First-principles data

Calculations on tetragonal CrW3Cu4Al4 in I4mm with BEEF-vdW yield a density of states within about 0.4 eV of the Fermi energy of 0.451 states/eV per atom and a mixing energy relative to CrCuAl and WCuAl in the P4/nmm structure of 10.76 meV atom⁻¹. With optPBE-vdW, we obtain for Zr3Se4Te2 in P3m1 a density of states within about 0.2 eV of the Fermi energy of 0.224 states/eV per atom. With DFT (PBEsol), we obtain for Sc4N2SbTe in P-6m2 an average volume per atom of 16.5 Å3/atom. With DFT (PBEsol), we obtain for WNi3MgZn in I4/mmm an E_f of -0.14 eV per atom. With DFT (PBEsol), we obtain for tetragonal CuTlGeS4 in I-4 (on the lattice of CuInGeS4) (remark: doubtful) an average high-frequency dielectric constant of 10.62 and a long-wavelength index of refraction (isotropic average) of 3.259. Calculations on rhombohedral RbSrCaO6I in R3 (at 2.5 GPa) with PBEsol0 yield a calculated Eg^dir of 6.100 eV. With HSE06+D3(BJ), we obtain for trigonal HgB2C8N8 in P-3m1 a lowest optical-branch frequency at the BZ center (negative for an imaginary mode) of 37.07 cm^-1. Measurements on unstrained Bi2Se3 (tetradymite, R-3m) find a band gap of 0.27 eV (298 K). With r2SCAN+D3(BJ), we obtain for rhombohedral Bi2Se3 (-4.5% uniaxial strain along [0001], other dimensions held) a calculated energy band gap of 0.37 eV.